formula & space group & method & atomic volume [Å^3/atom] \\
\hline
ordered InTe$_{0.5}$Se$_{0.5}$ & P1 & LDA & 27 \\
ordered Ta$_{1.5}$Nb$_{0.5}$W & Cmm2 & HISS & 17 \\